Calculated properties

* Mn<sub>3</sub>CrP<sub>6</sub>O<sub>24</sub> in R3, rhombohedral: r2SCAN+U J<sub>s</sub> 0.26 T
* Np<sub>3</sub>YRb<sub>4</sub>O<sub>12</sub> in Im-3m, cubic: r2SCAN J<sub>s</sub> 0.073 T
* MoGaLi<sub>2</sub>F<sub>8</sub> in Cmmm, orthorhombic: r2SCAN+U J<sub>s</sub> 0.26 T
* PdKRbAs in Ama2, orthorhombic: r2SCAN+rVV10 J<sub>s</sub> 0.053 T, spin polarization P at the Fermi energy -39 %